DFT results

With r2SCAN+U+rVV10, we obtain for ordered Hf₀.₅Ti₀.₅I₃ [C2/m] an effective mass of electrons of 1.30 m_0.
Calculations on Cu₇Ge₃ [C2/m] with r2SCAN yield a nearest-neighbour Cu–Ge distance of 2.55 Å and a Cu–Cu nearest-neighbor distance of 2.59 Å.
With r2SCAN, we obtain for Al₃O₃N [Pnma] a 11 component of the elastic stiffness tensor in Voigt notation of 487 GPa, a 12 component of the elastic stiffness tensor in Voigt notation of 63.6 GPa, a 13 component of the elastic stiffness tensor in Voigt notation of 167 GPa, a 22 component of the elastic stiffness tensor in Voigt notation of 463 GPa, a 23 component of the elastic stiffness tensor in Voigt notation of 174 GPa and a 33 component of the elastic stiffness tensor in Voigt notation of 354 GPa.
With r2SCAN, we obtain for Sr2PtAg3 [Cm] a real permittivity ε′ at 633 nm of -2.9 and an imaginary relative permittivity (2nk) at 633 nm of 17.
Calculations on LaMgCoGe₂ [I-4m2] with r2SCAN yield a magnetic moment of 0.00 μ_B/atom.
Calculations on IrPd5 [P-6m2] with r2SCAN yield a J_s of 0.31 T and a spin polarization of the density of states at the Fermi level of -49 %.
With r2SCAN+U, we obtain for Mg₅CoO₆ [C2/m] a 11 component of the elastic stiffness tensor in Voigt notation of 347 GPa, a 12 component of the elastic stiffness tensor in Voigt notation of 91.0 GPa, a 13 component of the elastic stiffness tensor in Voigt notation of 75.6 GPa, a 22 component of the elastic stiffness tensor in Voigt notation of 346 GPa, a 23 component of the elastic stiffness tensor in Voigt notation of 76.3 GPa and a 33 component of the elastic stiffness tensor in Voigt notation of 360 GPa.
With r2SCAN, we obtain for Mn2Rh3Ga [Cmmm] a n(Mn 3d) per atom summed over filled states of 5.5, an E_F-referenced center of mass of the occupied Mn 3d partial DOS of -2.71 eV, a n(Rh 4d) per atom summed over filled states of 8.4, an E_F-referenced center of mass of the occupied Rh 4d partial DOS of -2.60 eV, a n(Ga 4s) per atom summed over filled states of 1.1 and an E_F-referenced center of mass of the occupied Ga 4s partial DOS of -7.31 eV.
With r2SCAN, we obtain for the 193Ir Mössbauer spectrum of Sr2Ir2Ga3 [C2/m] an isomer shift (IS) at the Ir site relative to Ir metal of 0.40 mm/s.
Calculations on InI₂F [Immm] with r2SCAN+rVV10 yield an enthalpy of formation of -1.33 eV atom⁻¹.
With r2SCAN, we obtain for LaPtZnAl₂ [P4/nmm] an electronic density of states N(E_F) with SO coupling of 0.48 per eV per atom and a cohesion energy calculated with SO coupling of 4.40 eV atom⁻¹.
Calculations on Am2Ta2O7 [Fd-3m] with r2SCAN yield a free-carrier plasma energy without interband screening of 0.90 eV, a fraction of incident sunlight absorbed by an opaque specimen of 78 %, a visible light transmittance of a 10 nm film of 81 % and a mean interband ε″ (800–2500 nm) of 7.3.